Calculated properties

[r2SCAN meta-GGA] non-crystalline In-Ga oxide of metal composition In:Ga = 3:1, Ga atom (bonded to 4 O; 3.29 Å from the defect) at an O vacancy holding one H (charge -1; as H on metal; the missing O was bonded to 3 In and 1 Ga; nearest metals In at 1.9 Å, In at 2.0 Å, Ga at 2.1 Å, In at 2.7 Å and Ga at 3.7 Å) (remark: not checked against measurements; a learned potential made the glass; it may ionize in a larger cell; metals trap two of the electrons, and in HSE06 such forms are almost never as stable as charge +1; without the cell's charged background, about 0.2 eV higher per unit of positive charge; with the core hole its sign may differ): initial-state chemical shift of the Ga 1s binding energy from its mean in the defect-free film = 0.32 eV, Ga 1s binding energy shift in the initial-state approximation, relative to the same atom without the defect = 0.19 eV
[r2SCAN meta-GGA] amorphous Ga-Zn oxide (Ga:Zn = 5:1), Ga atom (bonded to 4 O; 3.79 Å from the defect) at interstitial H (charge +1; as a hydroxyl; nearest metals Ga at 2.4 Å, Ga at 2.5 Å, Ga at 2.9 Å, Ga at 3.1 Å and Zn at 3.3 Å) (remark: not checked against measurements; a learned potential made the glass; without the cell's charged background, about 0.2 eV higher per unit of positive charge; with the core hole its sign may differ): initial-state chemical shift of the Ga 1s binding energy from its mean in the defect-free film = 0.54 eV, Ga 1s binding energy shift in the initial-state approximation, relative to the same atom without the defect = 0.01 eV
[r2SCAN meta-GGA] non-crystalline In-Ga oxide of metal composition In:Ga = 1:2, Ga atom (with a share of the trapped electrons; neighbours O at 1.85, 1.88 and 1.88 Å; nearest metal In at 2.54 Å; 2.83 Å from the defect) at an O vacancy holding one H (charge -1; as H on metal; the missing O was bonded to 3 In and 1 Ga; nearest metals Ga at 1.8 Å, In at 2.2 Å, In at 2.4 Å, In at 2.7 Å and Ga at 2.8 Å) (remark: not checked against measurements; a learned potential made the glass; metals trap two of the electrons, and in HSE06 such forms are almost never as stable as charge +1; includes a lasting rearrangement of the glass; without the cell's charged background, about 0.2 eV higher per unit of positive charge; with the core hole its sign may differ): initial-state chemical shift of the Ga 1s binding energy from its mean in the defect-free film = -0.24 eV, Ga 1s binding energy shift in the initial-state approximation, relative to the same atom without the defect = -0.14 eV
[r2SCAN meta-GGA] amorphous In-Ga-Zn oxide (In:Ga:Zn = 2:3:1), Ga atom (bonded to 5 O; 3.95 Å from the defect) (the lower in shift of 2 such) at an O vacancy holding one H (charge +1; as H on metal; the missing O was bonded to 1 In, 1 Ga and 1 Zn; nearest metals In at 1.7 Å, Zn at 2.1 Å, Ga at 2.4 Å, In at 3.2 Å and In at 3.4 Å) (remark: not checked against measurements; a learned potential made the glass; includes a lasting rearrangement of the glass; without the cell's charged background, about 0.2 eV higher per unit of positive charge; with the core hole its sign may differ): initial-state chemical shift of the Ga 1s binding energy from its mean in the defect-free film = -0.07 eV, Ga 1s binding energy shift in the initial-state approximation, relative to the same atom without the defect = -0.09 eV
[r2SCAN meta-GGA] amorphous InGaZnO_x (In/Ga/Zn molar ratio 2/1/2), Ga atom (bonded to 5 O; 2.54 Å from the defect) at interstitial H (charge +1; as a hydroxyl; nearest metals Zn at 2.5 Å, Ga at 2.5 Å, Zn at 2.5 Å, In at 2.7 Å and In at 2.7 Å) (remark: not checked against measurements; a learned potential made the glass; includes a lasting rearrangement of the glass; without the cell's charged background, about 0.2 eV higher per unit of positive charge; with the core hole its sign may differ): initial-state chemical shift of the Ga 1s binding energy from its mean in the defect-free film = -0.19 eV, Ga 1s binding energy shift in the initial-state approximation, relative to the same atom without the defect = 0.16 eV
[r2SCAN meta-GGA] amorphous InGaZnO_x (In/Ga/Zn molar ratio 3/2/1), Ga atom (bonded to 4 O; 2.94 Å from the defect) at an O vacancy (charge +2; the missing O was bonded to 1 In and 2 Ga; nearest metals Ga at 1.7 Å, In at 2.4 Å, Ga at 2.9 Å, Ga at 3.0 Å and In at 3.4 Å) (remark: not checked against measurements; a learned potential made the glass; includes a lasting rearrangement of the glass; without the cell's charged background, about 0.2 eV higher per unit of positive charge; with the core hole its sign may differ): initial-state chemical shift of the Ga 1s binding energy from its mean in the defect-free film = -0.11 eV, Ga 1s binding energy shift in the initial-state approximation, relative to the same atom without the defect = -0.03 eV
[r2SCAN meta-GGA] non-crystalline Ga-Zn oxide of metal composition Ga:Zn = 1:1, Ga atom (bonded to 4 O; to 5 O without the defect; 2.21 Å from the defect) at an O vacancy (charge 0; the missing O was bonded to 1 Ga and 3 Zn; nearest metals Zn at 1.4 Å, Zn at 1.8 Å, Zn at 2.1 Å, Ga at 2.2 Å and Ga at 3.5 Å) (remark: not checked against measurements; a learned potential made the glass; with the core hole its sign may differ): initial-state chemical shift of the Ga 1s binding energy from its mean in the defect-free film = 0.26 eV, Ga 1s binding energy shift in the initial-state approximation, relative to the same atom without the defect = 0.72 eV
[r2SCAN meta-GGA] non-crystalline Ga-Zn oxide of metal composition Ga:Zn = 2:1, Ga atom (bonded to 4 O; 3.71 Å from the defect) at interstitial H (charge -1; as a hydroxyl; nearest metals Zn at 2.3 Å, Ga at 2.4 Å, Ga at 2.5 Å, Ga at 2.7 Å and Ga at 2.8 Å) (remark: not checked against measurements; a learned potential made the glass; metals trap two of the electrons; includes a lasting rearrangement of the glass; without the cell's charged background, about 0.2 eV higher per unit of positive charge; with the core hole its sign may differ): initial-state chemical shift of the Ga 1s binding energy from its mean in the defect-free film = 0.10 eV, Ga 1s binding energy shift in the initial-state approximation, relative to the same atom without the defect = 0.03 eV